Calculated properties

orthorhombic Rb2Ni2PtSe4 (Fmmm); r2SCAN+rVV10; volume per atom 24.6 Å³ per atom